Simulation summary

| crystal | symmetry | case | method | remark | result |
|---|---|---|---|---|---|
| ordered Cd0.25Hg0.75S0.5Te0.5 | R3m | -1% uniaxial strain along [1-100] | PBEsol | - | calculated VBM–CBM gap 0.00 eV |
| ordered SrAuP0.5As0.5 | P-6m2 | +1.2% uniaxial strain along [11-20] | MACE-MPA-0 (machine-learned potential) | - | mean atomic volume 24.5 Å³ per atom |
| Al3 Cr1 O8 Zn2 | R-3m | - | HSE06 | doubtful: it includes the strain energy of another functional's geometry | ΔHf -2.65 eV atom⁻¹ |
| F5 Fe1 Rb2 | P4/mmm | +1.5% uniaxial strain along [001] | HSE06 | - | mean ε_trans -0.434 % |
| Al3 O2 S1 Sc9 | P-3m1 | - | PBEsol | - | lowest optical-branch frequency at the BZ center (negative for an imaginary mode) 89.04 1/cm |
| Ir2 La1 Zn2 | I4/mmm | - | optB86b-vdW | doubtful: it includes the strain energy of another functional's geometry | ΔHf -0.38 eV atom⁻¹ |
| InBSbAs | Pmm2 | - | LDA (VWN) | - | calculated VBM–CBM gap 0.00 eV |
| Ge1 O6 Pb1 Se1 | P312 | +1.5% uniaxial strain along [0001], other dimensions held | PBEsol | - | E_strained − E_unstrained 1.264 meV atom⁻¹; σ (uniaxial, tension positive) 2.091 GPa |
| AuIn4 | I41/a | - | WC | doubtful: it includes the strain energy of another functional's geometry | ΔHf -0.09 eV atom⁻¹ |
| Nb3Mo2Ru | Cmmm | -1.5% biaxial strain in the (001) plane | PET-OMAD-S (machine-learned potential) | - | E_strained − E_unstrained 9.471 meV atom⁻¹; direction-averaged in-plane stress σip (positive for tension) -6.448 GPa |
| ordered Sn0.5Ge0.5Se0.125S0.125Te0.75 | Pm | -1% biaxial strain in the (001) plane | r2SCAN | - | E_strained − E_unstrained 1.401 meV atom⁻¹; direction-averaged in-plane stress σip (positive for tension) -0.749 GPa |
| C1 S2 | P4_2/mnm | - | rVV10 | doubtful: two programs disagree under rVV10 | VRH Poisson's ratio 0.386 |
| Mg2ZrAg | I4/mmm | - | PET-OMat-S (machine-learned potential) | - | arithmetic mean of the Voigt and Reuss shear moduli 26.99 GPa; isotropic Young's modulus in the Voigt–Reuss–Hill (VRH) scheme 71.45 GPa; elastic constant C11 130.9 GPa; elastic constant C12 13.37 GPa; elastic constant C13 59.20 GPa; elastic constant C33 82.25 GPa |
| Fe4ZnGa3 | R-3m | -0.8% uniaxial strain along [1-100] | HISS | - | calculated VBM–CBM gap 0.00 eV |
| δ-Sb2Te | - | - | HSE06+D3(BJ) | - | calculated VBM–CBM gap 0.00 eV |
| MgFe2B2 | I4/mmm | - | HSE06 | not the ground state | total magnetic moment per atom 0.94 μB/atom |